Calculated properties

Formula & System & Functional & Remark & Apparent activation energy relative to the separated reactants [eV] & Ea from the adsorbed state [eV] & Transition-state destabilization by the inhibitor (positive if raised), inhibited minus uninhibited surface at their respective best sites [eV] \\
\hline
0.25 ML O(hcp)/Ru(0001) in the (2×2) phase & reaction MoCl5 → MoCl4* + Cl* at a full inhibitor layer of (dimethylamino)trimethylsilane (bound by SiMe3(NMe2) → SiC3H9* + C2H6N*; 1.1 per nm²), less one molecule per cell,, simulation cell cross-section 1.76 nm² & optB88-vdW//r²SCAN+rVV10 & not checked against measurements; an unconfirmed saddle; other bonds change too & -3.54 & 0.43 & -0.05 \\